{"compound": "V12Rh3Ir", "space_group": "Pmmm", "method": "r2SCAN", "E_f [eV atom⁻¹]": -0.4}
{"compound": "Ti3FeN", "space_group": "Cmcm", "method": "r2SCAN", "E_f [eV atom⁻¹]": -0.9}
{"compound": "ScPdZnGa", "space_group": "F-43m", "method": "r2SCAN", "E_f [eV atom⁻¹]": -0.6}
{"compound": "RaSr2O3", "space_group": "P-3m1", "method": "r2SCAN", "E_f [eV atom⁻¹]": -2.8}
{"compound": "K3Ba2UTe6", "space_group": "C2/m", "method": "r²SCAN+rVV10", "E_f [eV atom⁻¹]": -1.5}
{"compound": "Fr3VBr6", "space_group": "R-3c", "method": "r²SCAN+U+rVV10", "E_f [eV atom⁻¹]": -1.6}
{"compound": "Y5Zn2Te2", "space_group": "Cmce", "method": "r²SCAN+rVV10", "E_f [eV atom⁻¹]": -0.9}
{"compound": "Na2LaBiO4", "space_group": "P2/m", "method": "r2SCAN", "E_f [eV atom⁻¹]": -2.1}
{"compound": "Sr4PtAg", "space_group": "C2/c", "method": "r2SCAN", "E_f [eV atom⁻¹]": -0.4}
{"compound": "EuMoO4Cl", "space_group": "P-1", "method": "r2SCAN", "E_f [eV atom⁻¹]": -2.5}
{"compound": "Tl2NpBr6", "space_group": "P-31m", "method": "r²SCAN+rVV10", "E_f [eV atom⁻¹]": -1.3}
{"compound": "Ca3Ga2Bi4", "space_group": "C2/c", "method": "r²SCAN+rVV10", "E_f [eV atom⁻¹]": -0.6}
{"compound": "LaNbGa", "space_group": "P4/nmm", "method": "r2SCAN", "E_f [eV atom⁻¹]": -0.4}
{"compound": "Ba5Sr4", "space_group": "I4/mmm", "method": "r2SCAN", "E_f [eV atom⁻¹]": 0.0}
{"compound": "RhAuIn4", "space_group": "P4/mmm", "method": "r2SCAN", "E_f [eV atom⁻¹]": -0.4}
{"compound": "CaIrAuGa2", "space_group": "P4/nmm", "method": "r2SCAN", "E_f [eV atom⁻¹]": -0.6}
{"compound": "Hf2Ti3Ga4", "space_group": "P2_1/c", "method": "r2SCAN", "E_f [eV atom⁻¹]": -0.6}
{"compound": "RbCoTeO6", "space_group": "P312", "method": "r²SCAN+U", "E_f [eV atom⁻¹]": -1.1}
{"compound": "Cs3Bi2Br6Cl3", "space_group": "P-3m1", "method": "r²SCAN+rVV10", "E_f [eV atom⁻¹]": -1.6}
{"compound": "BiPtScO6", "space_group": "P4_2nm", "method": "r2SCAN", "E_f [eV atom⁻¹]": -1.6}
{"compound": "Sc5Co2AgIn2", "space_group": "P4/mbm", "method": "r2SCAN", "E_f [eV atom⁻¹]": -0.3}
{"compound": "Fe2MnAl", "space_group": "Immm", "method": "r2SCAN", "E_f [eV atom⁻¹]": -0.1}
{"compound": "ordered K1.5Na0.5SeO4", "space_group": "C2/c", "method": "r2SCAN", "E_f [eV atom⁻¹]": -1.5}
{"compound": "Ba3Cu2Fe2O5Se2", "space_group": "I4/mmm", "method": "r2SCAN", "E_f [eV atom⁻¹]": -1.9}
{"compound": "Na5SrTaP4", "space_group": "Cc", "method": "r2SCAN", "E_f [eV atom⁻¹]": -0.8}
{"compound": "Tl3Mn2Se4", "space_group": "C2/c", "method": "r²SCAN+rVV10", "E_f [eV atom⁻¹]": -0.6}
{"compound": "Ca3HfNb3N8", "space_group": "R-3m", "method": "r2SCAN", "E_f [eV atom⁻¹]": -1.4}
{"compound": "Zr6Ir7Al16", "space_group": "Fm-3m", "method": "r2SCAN", "E_f [eV atom⁻¹]": -0.9}
{"compound": "K4Na2SbAs", "space_group": "P-6m2", "method": "r²SCAN+rVV10", "E_f [eV atom⁻¹]": -0.5}
{"compound": "CsYSiS4", "space_group": "P2_1", "method": "r²SCAN+rVV10", "E_f [eV atom⁻¹]": -1.7}
{"compound": "Y6Pd5Pt", "space_group": "Cmmm", "method": "r2SCAN", "E_f [eV atom⁻¹]": -1.0}
{"compound": "Fr3MoS4", "space_group": "Pmmn", "method": "r²SCAN+rVV10", "E_f [eV atom⁻¹]": -1.2}